{"formula": "BiPtTe", "sg": "P213", "xc": "r²SCAN+rVV10, with independent particles", "film k at 193 nm": 2.03, "index of refraction of the film at 193 nm": 1.33}
{"formula": "V5GaC2", "sg": "Immm", "xc": "r²SCAN, for the best-conducting or the mean polarisation", "remark": "above a zero of ε1 at 1.08 eV that is too damped to count", "first plasmon energy Ep (best-conducting or mean polarisation) [eV]": 21.96}
{"formula": "BaLaFeO4", "sg": "I4mm", "case": "(101) surface", "xc": "r2SCAN", "surface energy per unit area [J m-2]": 0.91}
{"formula": "wurtzite BP", "xc": "r2SCAN", "largest principal value of the r2SCAN BTE lattice thermal conductivity tensor at 300 K [W/(m·K)]": 427.02, "lattice thermal conductivity enhancement on isotopic purification at 300 K (r2SCAN) [%]": 8.6}